Simulation summary

Calculations on Ti3VB4 [Pm, no. 6] with PBEsol yield a calculated bandgap of 0.00 eV.
With r2SCAN+rVV10, we obtain for Cu2HgSn2O4 [C2/m, no. 12] a cell volume per atom of 13.3 A^3/atom.
Calculations on Sc4Si3 [I-43m, no. 217] with r2SCAN yield a formation enthalpy of -0.55 eV atom⁻¹.
Calculations on TlSbSeS [P21/m, no. 11] with vdW-DF-cx yield a mass density of 6.77 g/cc and an energy relative to competing phases of 20 meV atom⁻¹.